First-principles data

r²SCAN gives CsK2AuO2 (No. 62) a wavenumber of the most intense infrared band of 549 cm^-1, an integrated intensity of the strongest infrared absorption band of 659 km/mol, a combined IR intensity of all vibrational modes of 1975 km/mol and an ω_LO,max of 612 cm^-1. r2SCAN + SOC gives p-type transport in CaMgSi (No. 62) (remark: The undoped crystal's own electrons and holes change the coefficient by 10 μV/K or more up to 10¹⁸ per cm³ at 300 K, up to 10¹⁹ at 600 K and up to 10²⁰ at 900 K, and the second set's often at heavier doping and lower temperature too. Those values, of which some even have their sign reversed, hang on the gap, and on giving electrons and holes the same relaxation time. r2SCAN usually makes a gap too narrow. HSE06 gives these bands a gap of 0.29 eV) a thermopower at room temperature for a doping level of 1e+18 cm⁻³ of 182 uV/K, a thermopower at room temperature for a doping level of 1e+19 cm⁻³ of 190 uV/K, a thermopower at room temperature for a doping level of 1e+20 cm⁻³ of 84 uV/K and a thermopower at room temperature for a doping level of 1e+21 cm⁻³ of 37 uV/K. HSE06 + SOC predicts that p-type transport in BaSrGe (No. 62) has a thermopower at 900 K for a doping level of 1e+18 cm⁻³ of -48 uV/K, a thermopower at 900 K for a doping level of 1e+19 cm⁻³ of 200 uV/K, a thermopower at 900 K for a doping level of 1e+20 cm⁻³ of 193 uV/K and a thermopower at 900 K for a doping level of 1e+21 cm⁻³ of 90 uV/K. r²SCAN predicts that CuV2O6 (No. 15) has a F_vib(50 K) of 73 meV per atom, a F_vib(100 K) of 71 meV per atom, a F_vib(200 K) of 61 meV per atom, a F_vib(298 K) of 44 meV per atom, a F_vib(600 K) of -44 meV per atom and a F_vib(1000 K) of -214 meV per atom. r2SCAN + SOC predicts that electrons in Sr7Zr(BO3)6 (R-3) has a maximum power factor divided by relaxation time at room temperature of 2.9 ×10¹⁰ W/(m K² s), a maximum power factor divided by relaxation time at 600 K of 3.4 ×10¹⁰ W/(m K² s) and a maximum power factor divided by relaxation time at 900 K of 3.0 ×10¹⁰ W/(m K² s). PBEsol + SOC gives LaAu3In4 (No. 123) an ω_p (E ∥ a) of 5.7 eV and a c-axis plasma frequency of 3.2 eV. r2SCAN+rVV10 and r2SCAN predicts that LaRhTe (No. 216) has an average LO phonon energy of 16 meV. r²SCAN gives MgHfN2 (No. 62) an rms vibrational amplitude of Mg in the a direction at 298 K of 0.075 Å, an rms vibrational amplitude of Mg in the b direction at 298 K of 0.065 Å, an rms displacement of Mg along c at 298 K of 0.074 Å, an rms vibrational amplitude of Hf in the a direction at 298 K of 0.056 Å, an rms vibrational amplitude of Hf in the b direction at 298 K of 0.054 Å and an rms displacement of Hf along c at 298 K of 0.058 Å. r2SCAN+rVV10 gives Ba2SnSe2S2 (No. 11) a computed VBM–CBM gap of 2.06 eV. HSE06 predicts that InGaSnF6 (P3m1) has an ε_inf of 3.04, a refr. index of 1.74, an optical anisotropy Δn of 0.062, a sub-bandgap reflectance of 0.073 and an α_el of 13.5 Å³ per formula unit. r2SCAN+U and HSE06 predicts that NiMnF6 (No. 148) has an ε_inf of 2.92, an ε_ion of 2.59, a refr. index of 1.71, an optical anisotropy Δn of 0.033, a sub-bandgap reflectance of 0.069 and an α_el of 8.55 Å³ per formula unit. r²SCAN predicts that ErSF (No. 129) has an Er RMS displacement per axis at 0 K of 0.031 Å, a S RMS displacement per axis at 0 K of 0.046 Å and a F RMS displacement per axis at 0 K of 0.058 Å.